{"compound": "As2P12Se6", "space_group": "P1", "method": "r2SCAN+D4", "magnetic moment per atom [μB per atom]": 0.0}
{"compound": "Rb4TiTe4", "space_group": "I-42m", "method": "r2SCAN+rVV10", "magnetic moment per atom [μB per atom]": 0.0}
{"compound": "TlAuSe", "space_group": "C2/m", "method": "r2SCAN+rVV10", "magnetic moment per atom [μB per atom]": 0.0}
{"compound": "Pd₃Sn₇Sb₂", "space_group": "P3̄m1", "method": "r²SCAN", "magnetic moment per atom [μB per atom]": 0.0}
{"compound": "KNa₂AuO₂", "space_group": "Pnnm", "method": "r²SCAN", "magnetic moment per atom [μB per atom]": 0.0}
{"compound": "K₂CaCdAs₂", "space_group": "Ibam", "method": "HSEsol", "magnetic moment per atom [μB per atom]": 0.0}
{"compound": "PaCo₂Be₂", "space_group": "I4/mmm", "method": "GGA-PBE", "magnetic moment per atom [μB per atom]": 0.0}
{"compound": "K₂S₂ (dipotassium disulfide)", "space_group": "P6̄2m", "method": "r2SCAN+rVV10", "magnetic moment per atom [μB per atom]": 0.0}
{"compound": "Nb2I7Cl", "space_group": "Cc", "method": "r2SCAN+D4", "magnetic moment per atom [μB per atom]": 0.0}
{"compound": "Tl₂Zn₃Se₄", "space_group": "Ibam", "method": "r²SCAN", "magnetic moment per atom [μB per atom]": 0.0}
{"compound": "Cs3CoI5", "space_group": "Fm-3m", "method": "GGA-PBE", "magnetic moment per atom [μB per atom]": 0.0}
{"compound": "Na₃CoH₆", "space_group": "Fm3̄m", "method": "GGA-PBE", "magnetic moment per atom [μB per atom]": 0.0}
{"compound": "MgCO₃ (magnesium carbonate)", "space_group": "P2₁3", "method": "r²SCAN", "magnetic moment per atom [μB per atom]": 0.0}
{"compound": "Sr₂C₂S", "space_group": "P4/nmm", "method": "r²SCAN", "magnetic moment per atom [μB per atom]": 0.0}
{"compound": "Rb₃Cu₂Cl₇", "space_group": "Ccce", "method": "r2SCAN+rVV10", "magnetic moment per atom [μB per atom]": 0.0}
{"compound": "WReCl₇", "space_group": "C2/m", "method": "r2SCAN+U+rVV10", "magnetic moment per atom [μB per atom]": 0.0}
{"compound": "Ba₂PdPt₂B₂", "space_group": "Cmcm", "method": "r²SCAN", "magnetic moment per atom [μB per atom]": 0.0}
{"compound": "KIn₃S₄", "space_group": "Cm", "method": "r2SCAN+rVV10", "magnetic moment per atom [μB per atom]": 0.0}
{"compound": "RbMnCrS₂", "space_group": "Cmme", "method": "r²SCAN", "magnetic moment per atom [μB per atom]": 0.0}
{"compound": "BiMn7O12", "space_group": "Cm", "method": "r2SCAN+U", "magnetic moment per atom [μB per atom]": 1.4}
{"compound": "LaMnRuO₆", "space_group": "P312", "method": "r2SCAN+U", "magnetic moment per atom [μB per atom]": 0.0}
{"compound": "Lu₂Ti₂BS₃", "space_group": "P3̄m1", "method": "GGA-PBE", "magnetic moment per atom [μB per atom]": 0.0}
{"compound": "Al5C3N", "space_group": "P63/mmc", "method": "GGA-PBE", "magnetic moment per atom [μB per atom]": 0.0}
{"compound": "Na2SiAs2", "space_group": "Ibam", "method": "GGA-PBE", "magnetic moment per atom [μB per atom]": 0.0}
{"compound": "CsNa5O3", "space_group": "P4/nmm", "method": "GGA-PBE", "magnetic moment per atom [μB per atom]": 0.0}
{"compound": "Mn5CuAu3", "space_group": "C2", "method": "r²SCAN", "magnetic moment per atom [μB per atom]": 0.0}
{"compound": "Hf₂TiB₆", "space_group": "P6/mmm", "method": "r²SCAN", "magnetic moment per atom [μB per atom]": 0.0}
{"compound": "Ce4BiO4I", "space_group": "P4/mmm", "method": "r2SCAN+rVV10", "magnetic moment per atom [μB per atom]": 0.4}
{"compound": "NaLi₂AlH₆", "space_group": "R3̄", "method": "r²SCAN", "magnetic moment per atom [μB per atom]": 0.0}
{"compound": "CsNa₂Sb", "space_group": "P3̄m1", "method": "r2SCAN+rVV10", "magnetic moment per atom [μB per atom]": 0.0}
{"compound": "Li2BaW2O8", "space_group": "P-3", "method": "r²SCAN", "magnetic moment per atom [μB per atom]": 0.0}
{"compound": "Fe₂PdP", "space_group": "I4̄2m", "method": "r²SCAN", "magnetic moment per atom [μB per atom]": 1.2}